Simulation summary

compound	system	method	remark	result
hydroxylated monoclinic HfO2(-111) surface with terminal and bridging OH densities of 2.3 and 2.3 nm⁻², respectively	reaction O-H* + O-HfBr3* → (O)2HfBr2* + HBr (later ligand exchange; following O-H* + HfBr4 → O-HfBr3* + HBr; the grafted Hf is bonded to two O and one OH of the surface), 1.31 nm² supercell	HSE06-D3(BJ)//r²SCAN+rVV10	r2SCAN+rVV10 missed its lab check on barriers; a lower path may exist; other bonds change too; the path ends above the lowest product, and the step's own rise may be far lower; the saddle may be that of another motion	max(Ej − Ei) over all states i and later states j of the reaction path, including the desorbed state 2.63 eV
Y2O3 (amorphous)	reaction Y-O + NH3 → Y-NH2 + H-O of one molecule with one Y-O bond, at one representative 2.21 Å Y–O bond, attacked Y coordinated by 6 O, leaving O by 4 Y at 94°, 106° and 132° to that bond	PBE0-D3(BJ) on r²SCAN+rVV10 geometries	a learned potential made the glass; the highest of 2 saddles; the attacked bond doesn't fully break	computed supercell bandgap at the Γ point in the transition state 5.55 eV